Q: What does GGA-PBEsol give for CsNdTe₂ in R3̄m?
A: The energy to lift an f electron into the empty bands, in the Hubbard-I limit is 6.2 eV.

Task: estimate the GGA-PBEsol result for RbK2TmV2O8 in P-3m1.
Answer: energy to lift an f electron into the empty bands, in the Hubbard-I limit 5.5 eV

Task: estimate the GGA-PBEsol result for UGeTe₄ in Cmc2₁.
Answer: energy to lift an f electron into the empty bands, in the Hubbard-I limit 3.5 eV

Task: estimate the GGA-PBEsol result for SrPb2NdGaTi3O12 in P1.
Answer: energy to lift an f electron into the empty bands, in the Hubbard-I limit 6.7 eV

Task: estimate the GGA-PBEsol result for DyAlO3 in Pnma.
Answer: energy to lift an f electron into the empty bands, in the Hubbard-I limit 6.4 eV